First-principles data

- LaIr3Pt2 (space group P6/mmm): r2SCAN crystal density 16.94 g cm⁻³, mean nearest-neighbour (NN) spacing 2.741 Å, unit cell dimension a 5.363 Å, c-axis lattice parameter 4.352 Å, avg. NN distance at the Pt site (6 neighbors) 2.670 Å